Q: What does r2SCAN+rVV10 give for a free-standing (011) film of 8 cation layers cut from polar orthorhombic (Pca21) ZrO2 (polar axis c, with 1 × (OH⁻ added on the positive face and H⁺ added on the negative face) per 38 Å² cell) (remark: not checked against measurements; the bare film is only metastable; sensitive to the arrangement of H)?
A: The ionisation potential shift relative to the clean slab (measured from the bulk valence band maximum, averaged over the two faces) is 0.50 eV.

Task: estimate the one-shot HSE06 on r2SCAN+rVV10 orbitals and geometries result for a free-standing (010) slab of antipolar orthorhombic (Pbca) HfO2 with 6 cation layers (Miller indices referred to a 10.0 × 5.2 × 5.0 Å cell, NH substituted for O, 2 per 50 Å² surface cell on each side) (remark: not checked against measurements; the bare film is only metastable; sensitive to the arrangement of H).
Answer: ionisation potential shift relative to the clean slab (measured from the bulk valence band maximum, averaged over the two faces) -1.34 eV